DFT results

| compound | symmetry | case | method | quadrupolar coupling constant C_Q for nitrogen-14 [MHz] | atomic spin population (Voronoi partitioning) [electrons] |
|---|---|---|---|---|---|
| wurtzite AlN | No. 186 | Li at the Al position neighboring a N vacancy, charge +2, spin 1/2, about Cs symmetry, nucleus: N with 3 Al at 1.82 to 1.85 Å and 1 Li at 1.86 Å, 3.31 Å from the atom with the most spin, mean of 2 alike | r2SCAN on HSE06 geometries | -0.58 | 0.073 |